Be2ZnSe3 (Cc), +2.4% biaxial strain in the (001) plane | DD-r²SCANH | calculated Eg (direct) 4.239 eV
Ru3V5 (Cmmm) | hybrid DFT (HSE06) | enthalpy of formation -0.47 eV atom⁻¹
CrTi2N (P-3m1), on the lattice of Hf2CrN | DFT-PBEsol | magnetization M 0.00 Bohr magnetons per atom
CrIn4 (Im-3m) | DFT-PBEsol (remark: without LO-TO splitting) | ω_max(Γ) 270 cm-1